Simulation summary

the gas-phase dissociative electron attachment e⁻ + InF(NH2)2 → In(NH2)2⁻ + F was studied in CCSD(T)//ωB97X-D3(BJ) (remark: not checked against measurements), where its thermochemical threshold at 0 K equals 3.07 eV. Within r2SCAN+rVV10//rev-vdW-DF2, the reaction Al(Me-amd)(CH3)2* → Al(CH3)2* + Me-amd* on Al/Rh-terminated RhAl(110) (Me-amd: N,N'-dimethylacetamidinate) (remark: the same calculation in rev-vdW-DF2 missed its lab check; only an estimate, as no saddle converged) is found to have an ETS − EIS, with the adsorbed reactant as initial state of 0.11 eV and a TS energy vs. gas-phase reactant of -1.78 eV. The initial uptake of MoO2Cl2 after the inhibitor (dimethylamino)trimethylsilane (100 Pa; a layer with a one-molecule gap in each cell wherever it stays) on Ru(0001), with a full layer of H in fcc hollows versus amorphous HfO2 with 6.7 OH per nm² (precursor at 10 Pa) was studied in transition-state theory on rev-vdW-DF2//r2SCAN+rVV10 (no better than guessing on published processes) (remark: this method missed its lab check on sticking probabilities; first steps on ideal surfaces, not a film's selectivity; one patch of a glass that a learned potential made; the limits are for a further step that takes 1 s or no time; this approach missed its lab check on selectivity), where its lower limit of log10 of the uptake rate on H-covered Ru over that on HfO2 (250 °C) equals -16.4 and its upper limit of log10 of the uptake rate on H-covered Ru over that on HfO2 (250 °C) equals -10.7. MoCl5 adsorbed on a full inhibitor layer of thiophene (bound by thiophene → C4H4S*; 2.6 per nm²) on bare Mo(110) (1.54 nm² cell) was studied in transition-state theory on r2SCAN+rVV10 (remark: not checked against measurements; with estimated vibrations), where its log10 of the desorption prefactor of the molecularly adsorbed species in s⁻¹ at 400 °C equals 18.1.